First-principles data

Mn2CoSi3 [Cmmm], +3% uniaxial strain along [100] by DFT (r2SCAN) => longest distance from Co to its first shell of neighbours 2.541 Å, mean transverse strain -0.705 %
Pt$_{3}$CoGeSi$_{3}$ [#6], under biaxial strain of -1.6% in the (010) plane by DFT (r2SCAN) => longest distance from Co to its first shell of neighbours 2.968 Å, strain normal to the (010) plane 1.770 %
NiCo$_{2}$FeMn [#42], under biaxial strain of +1.2% in the (001) plane by DFT (PBEsol) => longest distance from Co to its first shell of neighbours 2.421 Å, strain normal to the (001) plane -0.932 %
Co3Ag4Cu [P2/m], +1% biaxial strain in the (001) plane by DFT (PBEsol) => longest distance from Co to its first shell of neighbours 2.841 Å, strain normal to the (001) plane -0.798 %
CoMnB$_{2}$ [#26] by DFT (PBEsol) => longest distance from Co to its first shell of neighbours 2.138 Å
MnCoNi14 [Amm2] by DFT (r2SCAN) => longest distance from Co to its first shell of neighbours 2.492 Å
CoNbGe [#62], [001] axis strained uniaxially by +2.25% by DFT (r2SCAN) => longest distance from Co to its first shell of neighbours 2.996 Å, mean transverse strain -0.704 %
FePd$_{3}$Co$_{2}$ [#25], [001] axis strained uniaxially by -0.5% by DFT (PBEsol) (remark: doubtful) => longest distance from Co to its first shell of neighbours 2.875 Å